Simulation summary

ditantalum nitride (Ta2N) (P-3m1) (r2SCAN lattice parameters and atomic positions) was studied in r2SCAN + Boltzmann transport with a constant relaxation time (remark: this method missed its lab check on Hall coefficients for a constant mean free path), where its weak-field ordinary Hall coefficient at 295 K with the magnetic field along the a axis equals -1.45 ×10⁻¹⁰ m³/C, its weak-field ordinary Hall constant at 295 K for a c-axis field (positive if hole-like) equals -1.38 ×10⁻¹⁰ m³/C and its directional mean of the ordinary Hall coefficient for ω_cτ ≪ 1 at 295 K (R_H < 0 for electrons) equals -1.43 ×10⁻¹⁰ m³/C. Within HSE06-D3(BJ)//r2SCAN+rVV10, the reaction O-H* + MoCl5 → O-MoCl4* + HCl at a full inhibitor layer of (dimethylamino)dimethyl(octyl)silane (bound by SiMe2(nOct)(NMe2) + H* → SiC10H23* + C2H7N; 2.7 per nm²), less one molecule per cell, on amorphous Al2O3 with 7.2 OH/nm² (simulation cell cross-section 1.11 nm²) (remark: not checked against measurements; energies may be too low, as the slab itself rearranged; one patch of a glass that a learned potential made; the slab has a lower form) is found to have an apparent barrier (transition state vs. separated reactants) of -0.17 eV, an activation barrier from the adsorbed state of 0.83 eV, a TS energy on the inhibited surface relative to that on the uninhibited surface, each at its best site of 1.27 eV, a reaction energy before product desorption, relative to the separated reactants of -0.95 eV and a reaction energy from the separated reactants to the separated products of -1.17 eV. Within r2SCAN-D4/SMD//B3LYP-D4 with no outer waters, the aqueous conversion of [MoCl(OH)5]²⁻ (octahedral, triplet) to [MoOCl(OH)3]²⁻ (trigonal bipyramidal, singlet) (stoichiometry completed with H₂O(l)) (remark: not checked against measurements) is found to have a standard Gibbs energy change at 25 °C of 34.0 kJ mol⁻¹. ditantalum silicide (Ta2Si) (I4/mcm) was studied in r2SCAN with spin–orbit coupling (remark: not checked against measurements), where its (ħω_p,a)² equals 7.49 eV² and its (ħω_p,c)² equals 11.7 eV². the initially clean α-MoO3(010) surface after adsorption of 5.4 HF molecules per nm² (1.29 nm^2 surface supercell) was studied in r2SCAN+rVV10 (remark: a rebuilt layer, which a real surface needn't reach; the slab may be too thin), where its mean Bader charge before modification of surface Mo bonded to 1 F of the added atoms equals 2.80 e, its post-modification mean Bader charge of surface Mo bound to 1 added F equals 2.90 e, its d_bb(Mo–O), mean over intact back bonds, before modification, surface Mo bonded to 1 added F equals 1.952 angstrom and its avg. Mo-O back bond length, modified surface, intact bonds, surface Mo with 1 added F equals 1.898 angstrom. An O atom (in OS; bonded to S, and to Ru of the surface) of reacted SOCl2 (split into OS (on Ru) and 2 × Cl (on Ru)) on bare Ru(0001) (coverage 0.99 per nm²) was studied in r2SCAN ΔSCF on r2SCAN+rVV10 geometries (remark: not checked against measurements; other products may be lower), where its O 1s binding energy shift relative to O bonded to S in gas-phase SOCl2 (work function of the adsorbate-free surface added) equals -4.33 eV, its initial-state component of the O 1s binding energy shift with respect to O bound to S in gaseous SOCl2, vacuum-referenced by adding the adsorbate-free surface's work function equals -0.67 eV and its final-state contribution to the O 1s core-level shift relative to O bonded to S in gas-phase SOCl2, with the work function of the adsorbate-free surface added equals -3.66 eV. Within hybrid DFT (HSE06), substitutional Ni (NiC) in diamond (carbon) (most stable geometry for each charge state) (remark: the spin is unsure; a doubtful electronic state) is found to have a (+1/0) charge transition level above the VBM at -1.5% hydrostatic volume change of 1.412 eV, a (+1/0) charge transition level above the VBM at +1.5% hydrostatic volume change of 1.370 eV, an ε(+1/0) − E_VBM at -2% (001) biaxial strain, lowest-energy orientation of 1.360 eV, an ε(+1/0) − E_VBM at +2% (001) biaxial strain, lowest-energy orientation of 1.027 eV, a (+1/0) charge transition level above the VBM at -1% strain under uniaxial stress along [110], most favorable defect orientation of 1.328 eV and a (+1/0) charge transition level above the VBM at +1% strain under uniaxial stress along [110], most favorable defect orientation of 1.377 eV. The reaction BuNH2 → C4H10N* + H* (by C-H scission; BuNH2 = butylamine) on bare Cu(111) (0.88 nm² cell, gas at 10 Pa) was studied in transition-state theory on optB88-vdW//r2SCAN+rVV10 (remark: r2SCAN+rVV10 missed its lab check on sticking probabilities; assumes that the H is carried off; the product is barely a minimum), where its log10(net TOF / s⁻¹) at 150 °C, without competing reactions equals -1.1, its log10(net TOF / s⁻¹) at 250 °C, without competing reactions equals -0.8, its log10(net TOF / s⁻¹) at 350 °C, without competing reactions equals -0.6 and its log10(net TOF / s⁻¹) at 450 °C, without competing reactions equals -0.5. Within r2SCAN+rVV10, the band of the bend of OH bonded to two Hf (the higher in wavenumber of 2 such; one mode per cell) at the reacting site after the step O-H* + O-HfCl3* → (O)2HfCl2* + HCl (earlier: HfCl4 binds at O-H and loses Cl as HCl) on hydroxylated monoclinic HfO2(-111) with terminal and bridging OH densities of 2.3 and 2.3 nm⁻² respectively (supercell cross-section 1.3 nm²) (remark: not checked against measurements; the product may have lower forms) is found to have a per-cell infrared absorption intensity for light polarized normal to the surface of 1.2 km/mol. Within scalar-relativistic MP2, an isolated neutral C–Sc atom pair (lowest state found, E(AB) − E(A) − E(B)) (remark: not checked against measurements) is found to have an interaction potential at an internuclear distance of 1.4 Å of -0.735 eV and an interaction potential at an internuclear distance of 1.5 Å of -2.019 eV. Within HISS, a regular Si-Si bond with added NH near the interface of SiO2 on Si(001) (model 2) (distance from interface 1 into the Si: 1.9 Å) (remark: one site in one model; a lower structure may be missing; not checked against measurements) is found to have a passivation reaction energy (negative if exothermic) exchanging atoms with N2 molecules and H2 molecules (Fermi level at mid-gap of Si) of -2.08 eV and a passivation reaction energy (negative if exothermic) from NH3, releasing H2 (Fermi level at mid-gap of Si) of -0.85 eV. Within r2SCAN+rVV10, the reaction Ru(chd)(CO)3 → Ru(chd)(CO)2* + CO (Ru(chd)(CO)3 = tricarbonyl(1,3-cyclohexadiene)ruthenium) on amorphous Si3N4 film surface with NH2 and NH site densities of 4.3 and 4.3 nm⁻², respectively (simulation cell cross-section 1.16 nm²) (remark: one patch of a glass that a learned potential made; the slab has a lower form) is found to have a Ru–N separation at the saddle point for the bond that forms of 2.78 angstrom, a d_TS(Ru–C) of the bond cleaved in the reaction of 2.69 angstrom, a lower bound on the imaginary frequency of the transition state of 114 1/cm and a zero-point correction to the TS energy referenced to the separated reactants of -0.04 eV.